Computed values

When cubic rubidium cadmium trifluoride (space group Pm-3m) is calculated with LAK (remark: doubtful), the direction-averaged hole mass mh (harmonic mean) is 0.984 m0. When Si5GeN8 (space group Cc) (+2% biaxial strain in the (001) plane) is calculated with DFT-r2SCAN, the direction-averaged hole mass mh (harmonic mean) is 1.306 m0 and the mean in-plane stress σ∥ (positive = tensile) is 9.440 GPa. We ran DFT-PBE on α-quartz SiO2 (space group P3221) (+3% uniaxial strain along [0001]) (remark: doubtful) and found that its direction-averaged hole mass mh (harmonic mean) is 3.189 m0. When orthorhombic CSi2O6 (space group C222) is calculated with DFT-PBE (remark: doubtful), the direction-averaged hole mass mh (harmonic mean) is 2.507 m0. When orthorhombic titanium orthosilicate (space group Cmmm) is calculated with DFT-r2SCAN, the direction-averaged hole mass mh (harmonic mean) is 1.851 m0. We ran GFN1-xTB (tight binding) on rhombohedral GeSi7C8 (space group R3m) and found that its direction-averaged hole mass mh (harmonic mean) is 0.978 m0. When trigonal Sn2S3Se (space group P3m1) ((0001)-plane biaxial strain: +2%, cell clamped out of plane) is calculated with PBE+D3(BJ), the direction-averaged hole mass mh (harmonic mean) is 0.611 m0, the energy difference ΔE with respect to the unstrained lattice is 8.162 meV per atom and the mean in-plane stress σ∥ (positive = tensile) is 2.742 GPa. When monoclinic AlAuO3 (space group C2/c) is calculated with DFT-PBE, the direction-averaged hole mass mh (harmonic mean) is 1.828 m0. We ran DFT-PBEsol on SnSi2GeO8 (space group P-1) and found that its direction-averaged hole mass mh (harmonic mean) is 1.336 m0. When a 2D form of MoWSe4 (ε_biax = +0.8% in plane) is calculated with optB86b-vdW, the direction-averaged hole mass mh (harmonic mean) is 0.540 m0. When tetragonal Nb3Ca2NaO10 (space group P4/mmm) is calculated with DFT-PBE (remark: doubtful), the direction-averaged hole mass mh (harmonic mean) is 2.397 m0. We ran DFT-PBEsol on monoclinic Al3GaZn2O8 (space group Cm) (remark: doubtful) and found that its direction-averaged hole mass mh (harmonic mean) is 1.447 m0.